Calculated properties

When Ba3 Lu2 O6 (Cmce, #64) is calculated with DFT-r2SCAN, the shear elastic modulus is 42 GPa and the tensile modulus is 110 GPa.
When Fe3Co5 (Cmmm) is calculated with DFT-r2SCAN, the shear elastic modulus is 108 GPa and the tensile modulus is 275 GPa.